{"compound": "gallium mononitride", "space_group": "P6_3mc, hexagonal", "system": "brittle cleavage on a (10-10) plane containing an interstitial hydrogen layer, wurtzite, 12.09 H atoms/nm² (2 per primitive surface cell), charge-neutral supercell, cleaved across an interlayer spacing of 1.84 Å, both faces terminated by Ga and N, H on the relaxed cleavage surface", "method": "r2SCAN", "lower of the 2 distinct H Bader charges [e]": -0.39, "higher of the 2 different partial charges on hydrogen from Bader analysis [e]": 0.41, "shortest H-N interatomic distance [Å]": 1.02, "vertical distance of hydrogen above the highest host atom (smaller of 2 different values) [Å]": 0.82, "Δz of H above the topmost host-lattice atom (upper of 2 unique values) [Å]": 1.49, "shortest H-Ga interatomic distance [Å]": 1.558}
{"compound": "NbB2", "space_group": "P6/mmm", "system": "H migration by the interstitial mechanism, at the highest saddle for diffusion in three dimensions, H next to 2 B", "method": "r2SCAN", "remark": "the real crystal is probably full of vacancies, unlike this ideal one", "Bader charge on H [e]": -0.81, "Bader atomic volume of hydrogen [Å³]": 3.6}